First-principles data

Calculations on Zn-on-Hf substitutional defect near the amorphous HfO<sub>2</sub>/amorphous InGa<sub>3</sub>Zn<sub>2</sub>O<sub>8</sub> heterointerface (a-HfO<sub>2</sub> side, 2.5 Å from interface 2, site with 6 O nearest neighbors) with HSE06 (remark: one site in one model; includes a wider rearrangement of the stack; involves a charge at which the stack's own anions bond to each other; not converged with the cell's size; this method missed its lab check) yield a Fermi level above the amorphous InGa<sub>3</sub>Zn<sub>2</sub>O<sub>8</sub> VBM at which charge states +2 and 0 have equal formation energy of 1.26 eV, a (+2/0) charge transition level below the CBM of amorphous InGa<sub>3</sub>Zn<sub>2</sub>O<sub>8</sub> of 1.60 eV, a Fermi level above the amorphous HfO<sub>2</sub> VBM at which charge states +2 and 0 have equal formation energy of 1.18 eV, a (+2/0) charge transition level below the CBM of amorphous HfO<sub>2</sub> of 4.37 eV, a Fermi level above the amorphous InGa<sub>3</sub>Zn<sub>2</sub>O<sub>8</sub> VBM at which charge states 0 and -2 have equal formation energy of 1.76 eV and a (0/-2) charge transition level below the CBM of amorphous InGa<sub>3</sub>Zn<sub>2</sub>O<sub>8</sub> of 1.10 eV.